am-InGaZnO4, hydroxyl's O at interstitial H (charge +1) / LAK with a full core hole on r2SCAN geometries (remark: such values missed their lab check; a learned potential made the glass; some sites aren't minima in HSE06; some sites include a lasting rearrangement of the glass) / onset of the O K-edge absorption (where the cross-section reaches 0.25 Mb, with 1 eV broadening, calibrated to ZnO's measured peak, mean over the 6 sites where it's bonded to 2 In and 1 Ga): 533.66 eV / onset of the O K-edge absorption (where the cross-section reaches 0.25 Mb, with 1 eV broadening, calibrated to ZnO's measured peak, mean over the 4 sites where it's bonded to 2 In and 1 Zn): 533.52 eV / onset of the O K-edge absorption (where the cross-section reaches 0.25 Mb, with 1 eV broadening, calibrated to ZnO's measured peak, mean over the 3 sites where it's bonded to 3 In): 533.42 eV / onset of the O K-edge absorption (where the cross-section reaches 0.25 Mb, with 1 eV broadening, calibrated to ZnO's measured peak, mean over the 8 sites where it's bonded to 1 In and 1 Ga): 533.42 eV / onset of the O K-edge absorption (where the cross-section reaches 0.25 Mb, with 1 eV broadening, calibrated to ZnO's measured peak, mean over the 8 sites where it's bonded to 1 In, 1 Ga and 1 Zn): 533.60 eV / onset of the O K-edge absorption (where the cross-section reaches 0.25 Mb, with 1 eV broadening, calibrated to ZnO's measured peak, mean over the 4 sites where it's bonded to 1 In and 1 Zn): 533.00 eV